Formula, Space group, Case, Method, Remark, Result
trigonal C2SiW, "P3m1, #156", "(11-20)-oriented surface, 4.6-Å-thick slab", optB86b-vdW, -, DOS near EF (about ±0.2 eV) 0.432 states/eV per atom
rhombohedral ordered Sn0.5Ge0.25Si0.25, "R3m, #160", -, r²SCAN, -, DOS near EF (about ±0.2 eV) 0.154 states/eV per atom
S phase (Al2CuMg), -, "(001)-oriented surface, 7.1-Å-thick slab", r²SCAN, -, DOS near EF (about ±0.2 eV) 0.490 states/eV per atom
tetragonal AgMg2Sn2, "I41/amd, #141", "(001)-oriented surface, 15.7-Å-thick slab", GGA-PBEsol, -, DOS near EF (about ±0.2 eV) 0.388 states/eV per atom
Li3Cd, Fm-3m, "(110) surface, 7.0 Å film", PBEsol+D3, -, DOS near EF (about ±0.2 eV) 0.584 states/eV per atom
MoP, P-6m2, "(11-20) surface, 8.0 Å film", GGA-PBE, -, DOS near EF (about ±0.2 eV) 0.933 states/eV per atom
hexagonal tantalum nitride, "P63/mmc, #194", -, GGA-PBEsol, -, DOS near EF (about ±0.2 eV) 0.252 states/eV per atom; avg. Fermi velocity vF 4.913 10⁵ m/s
NbWSi4, Cmmm, "(010) surface, 4.0 Å film", GGA-PBE, -, DOS near EF (about ±0.2 eV) 1.052 states/eV per atom
monoclinic Al3As2Y2, "C2/m, #12", "(001)-oriented surface, 21.0-Å-thick slab", LDA, -, DOS near EF (about ±0.2 eV) 0.339 states/eV per atom
hexagonal Fe3Sn, "P63/mmc, #194", "(0001)-oriented surface, 4.3-Å-thick slab", GGA-PBEsol, -, DOS near EF (about ±0.2 eV) 1.128 states/eV per atom; spin polarization P close to the Fermi level -69.52 %; maximum site-projected spin moment 2.450 Bohr magnetons
orthorhombic CRuS, "Pmn21, #31", "(100)-oriented surface, 4.3-Å-thick slab", GGA-PBE, -, DOS near EF (about ±0.2 eV) 0.483 states/eV per atom
hcp cadmium, "P63/mmc, #194", "(0001)-oriented surface, 7.9-Å-thick slab", r²SCAN, doubtful, DOS near EF (about ±0.2 eV) 0.338 states/eV per atom
AgCu2Sn, Pmn21, "(100) surface, 8.9 Å film", GGA-PBEsol, -, DOS near EF (about ±0.2 eV) 0.298 states/eV per atom
gray antimony (Sb), -, "(0001)-oriented surface, 14.7-Å-thick slab", rSCAN, doubtful, DOS near EF (about ±0.2 eV) 0.095 states/eV per atom
mattagamite (cobalt ditelluride), -, -, GGA-PBE, doubtful, DOS near EF (about ±0.2 eV) 0.706 states/eV per atom
GeSbTi, -, "(100) slab, slab thickness of about 7 Å", WC, -, DOS near EF (about ±0.2 eV) 0.751 states/eV per atom